Calculated properties

According to r2SCAN meta-GGA, MgSc₂Rh in P4/mmm has a C33 of 67.97 GPa, a C44 of 53.57 GPa, a Poisson's ratio (Voigt–Reuss–Hill average) of 0.317, a polycrystalline longitudinal sound velocity of 4.966 km/s, a transverse acoustic velocity vT in polycrystalline form of 2.573 km/s and a Debye temperature from elastic wave velocities of 315.6 K.
At the PET-OMat-S (machine-learned potential) level, rock-salt TlCl in Fm-3m (+2% biaxial strain in the (110) plane, other dimensions held) (remark: without LO-TO splitting) shows a highest phonon wavenumber at q = 0 (without LO–TO splitting) of 51 cm⁻¹. As measured, unstrained TlCl (Pm-3m) has a zone-centre TO phonon of 63 cm⁻¹ (infrared reflectivity oscillator fit).
At the GGA-PBEsol level, WP4 in C2/c shows a volume of 16 Å³ per atom.
According to vdW-DF-cx, SnTe₃ in Cmcm (remark: doubtful: it relaxed to a cell whose proportions differ from the given one's by over 8%) has a volume of 31 Å³ per atom.
At the r2SCAN meta-GGA level, PdTl₂F₆ in P3̄m1 shows a calculated band-gap energy of 1.9 eV.
At the TM level, CoPdSe₃ in R3c (remark: doubtful: it includes the strain energy of another functional's geometry) shows a formation enthalpy of -0.2 eV per atom.
At the GGA-PBEsol level, Ag₁₀Au₂AlIn₃ in Pmmm (remark: doubtful) shows a D(E) averaged from about 0.4 eV below to about 0.4 eV above EF of 0.338 states/eV per atom.
According to evGW0@r²SCAN, Cd3HgSe4 in Pmm2 has a calculated minimum direct band gap of 0.803 eV.